Computed values

Li2TaNbS6 (R3) | PBE (remark: doubtful) | mean electronic relative permittivity: 14.39 | long-wavelength refractive index (mean over directions): 3.794
zinc-blende CdS (F-43m) | PBE (remark: doubtful) | mean electronic relative permittivity: 6.286 | long-wavelength refractive index (mean over directions): 2.507; vs experimental value: electronic permittivity = 5.27 (zincblende), refractive index = 2.5 (hawleyite, at 589 nm)
monoclinic sodium hydroxide, (001) biaxial strain, ε = +1% | PBE+D4 | mean electronic relative permittivity: 2.396 | long-wavelength refractive index (mean over directions): 1.548; vs experimental value: unstrained NaOH (orthorhombic, Cmcm): refractive index = 1.457 (at 589 nm, least principal value)
In2AlP2As (No. 8) | PBEsol (remark: doubtful) | mean electronic relative permittivity: 11.08 | long-wavelength refractive index (mean over directions): 3.328